First-principles data

Q: What does r2SCAN give for a pair made of a N vacancy defect and a substitutional Ti impurity at the Si site in beta-N4Si3 (N site in a shell of 3 Si, mean radius 1.73 Å, charge states +1 and 0 with net moments of 0 μB and 1 μB respectively) (remark: such energies were too low in their lab check)?
A: The Eem^vert (e⁻ capture, initial q = +1) is 2.91 eV, the vertical optical ionization energy, electron to the conduction band, initial charge state 0 is 4.41 eV, the vertical PL energy, valence band hole captured by the defect at q = 0 is 0.58 eV and the vertical valence-band-to-defect transition energy, initial charge +1 is 2.08 eV.

Task: estimate the r²SCAN+rVV10 result for an orthorhombic (Pca2_1) Hf0.5Zr0.5O2(001) ferroelectric capacitor with W(110) electrodes at zero bias (ordered-alloy slab of 8 cation planes, bcc W strained to fit the slab, abrupt single-domain approximation, all terminating cations at the upper interface exchanged for La with 1/2 O taken out there for each, upward polarization with respect to cubic fluorite) (remark: not checked against measurements).
Answer: Φn(top interface) − Φn(stoichiometric top interface) -0.49 eV

Q: What does HSE06-D3(BJ)//r²SCAN+rVV10 with a CCSD(T) cluster correction give for the etch step Br2(g) → Br (held as an anion, near the surface but with no covalent bond to it) + Br (on a further Si and its neighbour Si), with the surface's Si-Si parted (the first reaction of Br2 near the Si-Si chain bond of (*Si)(*SiH)2SiBr) on Si(110):H (1 H per top Si) (1.25 nm² supercell) (remark: r2SCAN+rVV10 missed its lab check on barriers; a lower path may exist; another bond may react more easily)?
A: The reaction barrier measured from the adsorbed initial state is 1.21 eV, the transition-state energy relative to the separated reactants is 0.87 eV, the reverse activation barrier is 0.45 eV and the overall energy barrier (largest rise from any state to a later one) is 1.21 eV.

Task: estimate the optB88-vdW on rev-vdW-DF2 geometries result for an ordered monolayer of the thiol C12H23F3S (R-SH → RS* + H*, R = 12,12,12-trifluorododecyl, H* on a surface anion) on clean GaN(10-10) (areal density 4.06 nm⁻², 2-molecule supercell) (remark: this kind of calculation missed its lab check; such changes were mostly too negative).
Answer: work function shift ΔΦ on coating (vacuum-level step, excluding band bending) 0.75 eV